Formula  Symmetry  Functional  Result
CsBa2Zn2F9  R3m  hybrid DFT (HSE06)  calculated least direct gap 7.43 eV; calculated band gap with spin-orbit coupling 7.42 eV
ZrTeSe4  P2/m  hybrid DFT (HSE06)  calculated least direct gap 1.20 eV; calculated band gap with spin-orbit coupling 1.04 eV; calculated least direct gap with spin-orbit coupling 1.07 eV